{"formula": "monoclinic InGaZnO₄", "sg": "P2/m", "case": "Si–Mg complex (SiGa–MgZn), Ga and Zn ordered in rows, charge +1, C1 symmetry, local vibrational mode: the highest of 4, mainly a stretch of O-Si", "xc": "r2SCAN meta-GGA", "remark": "its lab check passed, but had no case like this", "²⁸Si→³⁰Si isotope shift of the harmonic frequency for the defect's Si atom [cm⁻¹]": -12.3, "harmonic isotopic shift on replacing ¹⁶O with ¹⁸O at a site 1.63 Å from the defect's Si [cm⁻¹]": -25.3}